## gaseous V(NEtMe)2, name: bis(ethylmethylamido)vanadium
binary-encounter-Bethe (BEB) theory on Hartree-Fock orbitals with an ωB97M-V threshold results
remark: not checked against measurements; Hartree-Fock's electronic state may differ from DFT's
total ionization cross section at an incident electron energy of 8 eV: 0.253 Å²
total ionization cross section at an incident electron energy of 10 eV: 0.938 Å²
total ionization cross section at an incident electron energy of 12 eV: 1.90 Å²
total ionization cross section at an incident electron energy of 15 eV: 3.98 Å²
total ionization cross section at an incident electron energy of 20 eV: 9.04 Å²
total ionization cross section at an incident electron energy of 30 eV: 16.7 Å²

## β-Si3N4(0001) surface with OH and NH densities of 6.0 and 6.0 nm⁻², respectively, reaction Ru(dmbd)(CO)3 → Ru(dmbd)(CO)2* + CO (Ru(dmbd)(CO)3 = tricarbonyl(2,3-dimethylbutadiene)ruthenium), cell footprint 1.50 nm², gas pressure set to 10 Pa
transition-state theory on r2SCAN+rVV10 results
remark: this method missed its lab check on sticking probabilities; the slab has a lower form; with estimated vibrations
log10 of net reaction events per site per second at 150 °C, disregarding competing reactions: -12.0
log10 of net reaction events per site per second at 250 °C, disregarding competing reactions: -9.9
log10 of net reaction events per site per second at 350 °C, disregarding competing reactions: -8.5
log10 of net reaction events per site per second at 450 °C, disregarding competing reactions: -7.4

## gas-phase dissociation MoO2Cl2(py) → MoOCl2(py) + O, py: pyridine
B2GP-PLYP-D3(BJ)//ωB97X-D3(BJ) results
remark: not checked against measurements; a ground state's spin is unsure
BDE at 0 K: 5.91 eV

## HfO2, tetragonal, S.G. P42/nmc, cation sites 3.12% Ba and 6.25% Nb, fully relaxed, single Hf29Nb2BaO64 SQS
HSE06 hybrid DFT results
remark: not checked against measurements; the tetragonal cell is distorted, and is tetragonal only on average
tr(ε∞)/3: 4.52

## polar Pca2₁ ZrO2 containing Sb on 18.8% of cation sites together with compensating O-site vacancies on 4.69% of O sites, at zero stress, single quasirandom Zr26Sb6O61 supercell without domain walls, tensor axes: 1 long axis, 3 along P (P = 0 in fluorite)
DFT-LDA results
remark: not checked against measurements
second-order elastic constant C11: 301 GPa
second-order elastic constant C22: 303 GPa
second-order elastic constant C33: 307 GPa
second-order elastic constant C23: 116 GPa
second-order elastic constant C13: 100 GPa
second-order elastic constant C12: 122 GPa

## the reaction CCHCCHO* + O* → CCHCCO* + OH* on Ru(10-15)
r2SCAN+rVV10//rev-vdW-DF2 results
remark: not checked against measurements
reaction energy for separately adsorbed reactants and products: 0.51 eV

## bare α-Al2O3(0001), C atom (bonded to N and 2 C; C-N 1.36 Å, C-C 1.40 to 1.41 Å) of intact adsorbed benzotriazole, coverage 0.73 per nm²
HSE06 ΔSCF on r2SCAN+rVV10 geometries results
remark: not checked against measurements
core-level C 1s binding-energy shift (relative to C bonded to N and 2 C in gaseous benzotriazole, 1.38, 1.40 and 1.41 Å from its heavy neighbours): -0.24 eV

## reaction Si3H8* + Br* → SiH3SiH2SiH2* + HBr* on Si-terminated C54-TiSi2(111)
harmonic transition-state theory on r2SCAN+rVV10//rev-vdW-DF2 results
remark: the same calculation in rev-vdW-DF2 missed its lab check on barriers
log10 of the forward rate constant in s⁻¹ at 200 °C, per site at unit coverages: 0.0
log10 of the forward rate constant in s⁻¹ at 300 °C, per site at unit coverages: 2.3
log10 of the forward rate constant in s⁻¹ at 400 °C, per site at unit coverages: 4.0
log10 of the reverse rate coefficient in s⁻¹ per surface site at 300 °C, for unit coverages of the reacting species: 8.7

## gaseous SiHF2Cl, name: chlorodifluorosilane
ωB97M-V//ωB97X-D3(BJ) results
cation relaxation energy (E_relaxed − E_neutral geometry): -0.55 eV

## amorphous indium zinc oxide with an atomic In:Zn ratio of 5:1, O atom (bonded to 2 In and 2 Zn at 1.95 to 2.16 Å), non-defective cell, melt-quench realization 2
LAK on r2SCAN geometries results
remark: such values missed their lab check; a learned potential made the glass
¹⁷O quadrupole coupling constant (C_Q): -3.37 MHz

## interstitial H in amorphous In-Ga-Zn oxide (In:Ga:Zn = 2:3:1), charge +1, as a hydroxyl whose O is bonded to In at 2.15 Å, In at 2.24 Å, In at 2.39 Å, with the next O 1.86 Å from H
r2SCAN meta-GGA results
remark: a learned potential made the glass; this method's wavenumbers just missed their lab check
ω(O-H), harmonic stretch: 3411 cm⁻¹
oxygen–hydrogen bond length: 0.981 Å
Bader charge of H: 0.61 e

## orthorhombic NiSi (nickel monosilicide) [No. 62], Fe(Si), chemical potentials bounded by the elemental phases or spontaneous vacancy formation, competing compounds not considered
optB86b-vdW on r2SCAN geometries results
remark: not checked against measurements
Fe impurity formation energy in the Ni-rich limit, referenced to bulk Fe: 0.76 eV
Fe impurity formation energy in the Si-rich limit, referenced to bulk Fe: 1.74 eV

## (Hf_MoV_Se) pair in suspended monolayer 2H-MoSe2
r2SCAN+rVV10+SOC results
remark: such values missed their lab check
(−/2−) CTL above the VBM: 1.32 eV
(−/2−) CTL below the CBM: 0.15 eV
vacuum-referenced (-1/-2) charge transition level: -4.16 eV

## a shorted capacitor of tetragonal (P4mm) PbTiO3 (001) between Ru-ended RuAl(001) electrodes, 17 cation planes thick, ending in TiO2, CsCl-type RuAl strained to fit the film, abrupt single-domain model
spin-polarized r2SCAN+rVV10 on geometries relaxed without spin results
remark: the same calculation in r2SCAN+rVV10 missed its lab check; the electrode is strained by up to 8.0%; carriers spilled into the film in r2SCAN+rVV10, so barriers and fields reflect a pinned band edge, not the interface; includes any change in the interface's bonding
n-type Schottky barrier for P away from the electrode relative to P toward it: 0.94 eV

## bare tungsten(110), HfCl4 adsorbed on a full inhibitor layer of benzenethiol (bound by PhSH → C6H5* + S* + ½ H2; 2.0 per nm²), cell footprint 1.48 nm², gas pressure set to 10 Pa
transition-state theory on optB88-vdW//r2SCAN+rVV10 results
remark: not checked against measurements; with estimated vibrations
log10 θ_mol,eq (fractional, non-reactive) at 250 °C: -2.9

## a-InGaZnO4 (6.9 OH/nm²), inhibitor layer of butanethiol (bound by BuSH + OH* → C4H9S* + H2O), supercell area of 1.16 nm²
rev-vdW-DF2//r2SCAN+rVV10 results
remark: r2SCAN+rVV10 missed its lab check on layers' densities and losses; one patch of a glass that a learned potential made; the slab has a lower form
reaction energy per newly adsorbed molecule as the surface density rises from 0 to 0.9 molecules/nm²: -0.75 eV
reaction energy per newly adsorbed molecule as the surface density rises from 0.9 to 1.7 molecules/nm²: -0.55 eV
reaction energy per newly adsorbed molecule as the surface density rises from 1.7 to 2.6 molecules/nm²: -0.56 eV
reaction energy per newly adsorbed molecule as the surface density rises from 2.6 to 3.4 molecules/nm²: -0.56 eV
reaction energy per newly adsorbed molecule as the surface density rises from 3.4 to 4.3 molecules/nm²: -0.33 eV
reaction energy per newly adsorbed molecule as the surface density rises from 4.3 to 5.2 molecules/nm²: -0.12 eV

## reaction Co(iPr-amd)* → Co* + iPr-amd* on Co/Si-terminated CoSi(100), iPr-amd: N,N'-diisopropylacetamidinate
rev-vdW-DF2 results
remark: this method puts whole depositions too far uphill
reaction energy for separately adsorbed reactants and products: 0.37 eV

## amorphous gallium zinc oxide with an atomic Ga:Zn ratio of 5:1, O vacancy (charge +1; the missing O was bonded to 2 Ga and 1 Zn; nearest metals Ga at 1.6 Å, Zn at 2.0 Å, Ga at 2.5 Å, Ga at 2.8 Å and Ga at 3.2 Å)
LAK on r2SCAN geometries results
remark: not checked against measurements; a learned potential made the glass; this form is never the stable one in HSE06
root-mean-square width of the entire electron spin resonance spectrum arising from indium, gallium and hydrogen hyperfine interactions: 123.1 mT
standard deviation of the full EPR spectrum due to In, Ga and H hyperfine splittings excluding the largest-contributing nucleus: 6.1 mT
spin PR (fraction of the ~170-atom supercell): 0.026

## hydrolysis of the Ge–Sn bond in the GeSn cluster model GeH3-SnH3 by H2O in aqueous solution, in neat water with 3 additional explicit waters, direct route without adduct formation
r2SCAN-D4/SMD//B3LYP-D4 results
remark: this method missed its lab check; the change with temperature is unreliable
log10(k_Eyring/s⁻¹) per bond at 80 °C in pure water: -7.3
log10(k_Eyring/s⁻¹) per bond at 160 °C in pure water: -4.8

## gaseous ZnEt2(AsH3)⁻, doublet, anion of: (arsine)diethylzinc
ωB97X-D3(BJ) results
remark: the ion is at best metastable
net Hirshfeld charge on the Zn atom: 0.31 e
charge per ethyl group (Hirshfeld): -0.41 e
Hirshfeld charge on the arsine ligand: -0.49 e
Hirshfeld atomic spin population of zinc: 0.15
Hirshfeld spin population on each ethyl ligand: 0.04
Hirshfeld spin population on the arsine ligand: 0.77

## wurtzite-type Al0.75Sc0.25N with calcium substituted on 8.33% and zirconium on 8.33% of the cation sites, fully relaxed, single Al28Sc12Zr4Ca4N48 SQS
HSE06 hybrid DFT results
remark: not checked against measurements
lattice constant a: 3.338 Å
c: 5.024 Å

## pristine (100) face of TiN, ordered monolayer of the alkyne C10H18 (R-C≡CH → RCC* + ½ H2, R = octyl), grafting density 3.74 molecules/nm², 1 per simulation cell
optB88-vdW on rev-vdW-DF2 geometries results
remark: not checked against measurements; noisy by about 0.05 eV
substrate workfunction (WF) before SAM deposition: 3.20 eV

## oxygen interstitial (O_i) in a-In-Ga-Zn-O with In:Ga:Zn = 2:1:1, site where it relaxes to a peroxide ion in the 0 charge state, one O coordinated to In at 2.12 and 2.22 Å, the other to Zn at 2.01 Å and In at 2.16 Å, Fermi level at the CBM, relative to ½O2
DD-PBE0 results
remark: a learned potential made the glass; not checked against measurements, and a related check on crystals missed; a single hole may be bound too weakly; one site in one model
formation energy in charge state -1: 0.45 eV

## bare Cu(111), reaction Zr(NMe2)4 → C8H23N4Zr* + H* (by C-H scission; Zr(NMe2)4 = tetrakis(dimethylamido)zirconium), 0.88 nm² cell
optB88-vdW//r2SCAN+rVV10 results
remark: not checked against measurements
reaction energy from the separated reactants to the adsorbed products, with the surface annealed: -1.11 eV